Simulation summary

trigonal Hf₃TiSSe₇ [P3m1], neutral Ti_Hf (site 2 of 3), 36-atom cell; r²SCAN+D3(BJ); mean outward shift of the defect site's first shell of neighbours: -0.075 Å; largest shift of a host atom: 0.079 Å
triclinic Mg₅Pd₄In₄ [P1̄], neutral Pd_In, 26-atom cell; r2SCAN; mean outward shift of the defect site's first shell of neighbours: 0.097 Å; largest shift of a host atom: 0.422 Å
tetragonal La₂Sc₂In₂O [I4/mmm], neutral V_In, 35-atom cell; r2SCAN; mean outward shift of the defect site's first shell of neighbours: 0.020 Å; largest shift of a host atom: 0.064 Å
CdSn2S3 [Imm2], neutral Cd vacancy, 30-atom cell; r²SCAN+rVV10; mean outward shift of the defect site's first shell of neighbours: 0.485 Å; largest shift of a host atom: 0.593 Å
trigonal VTaNbC₃ [P3m1], neutral v_Ta (site 2 of 2), 48-atom cell; r2SCAN; mean outward shift of the defect site's first shell of neighbours: 0.048 Å; largest shift of a host atom: 0.121 Å
tetragonal SrMnNiGe₂ [I4̄m2], neutral V_Ni, 25-atom cell; r2SCAN; mean outward shift of the defect site's first shell of neighbours: 0.069 Å; largest shift of a host atom: 0.099 Å
La2YLuO6 [P21/c], neutral Y-on-Lu antisite, 40-atom cell; HSE06; mean outward shift of the defect site's first shell of neighbours: 0.024 Å; largest shift of a host atom: 0.032 Å
monoclinic Sc₃HfAl₈ [Cm], neutral V_Al (site 2 of 4), 36-atom cell; r2SCAN; mean outward shift of the defect site's first shell of neighbours: -0.080 Å; largest shift of a host atom: 0.089 Å
V2IrC [P63/mmc], neutral V-on-Ir antisite, 32-atom cell; r2SCAN; mean outward shift of the defect site's first shell of neighbours: 0.002 Å; largest shift of a host atom: 0.017 Å
monoclinic Sr₆Sn₂O [P2₁/c], neutral Sr_Sn, 36-atom cell; PBEsol; mean outward shift of the defect site's first shell of neighbours: 0.154 Å; largest shift of a host atom: 0.431 Å
tetragonal Rh₃Ni₃Cu₂Al₈ [P4/mmm], neutral Cu_Rh (site 1 of 3), 32-atom cell; r2SCAN; mean outward shift of the defect site's first shell of neighbours: -0.011 Å; largest shift of a host atom: 0.016 Å
monoclinic Hf₃TaNb₃C₇ [Cm], neutral V_Nb (site 3 of 3), 42-atom cell; r2SCAN; mean outward shift of the defect site's first shell of neighbours: 0.095 Å; largest shift of a host atom: 0.104 Å
monoclinic Nb₆O [C2/m], neutral V_O, 28-atom cell; r2SCAN; mean outward shift of the defect site's first shell of neighbours: -0.070 Å; largest shift of a host atom: 0.329 Å
nordenskiöldine (CaB₂SnO₆), neutral V_B, 40-atom cell; r2SCAN; mean outward shift of the defect site's first shell of neighbours: 0.092 Å; largest shift of a host atom: 0.322 Å
orthorhombic TaNb₂WP₄ [Pmm2], neutral Ta_Nb (site 1 of 2), 32-atom cell; r2SCAN; mean outward shift of the defect site's first shell of neighbours: -0.003 Å; largest shift of a host atom: 0.004 Å
monoclinic Mo₇Ag [C2/m], neutral V_Mo (site 2 of 4), 32-atom cell; r2SCAN; mean outward shift of the defect site's first shell of neighbours: -0.090 Å; largest shift of a host atom: 0.252 Å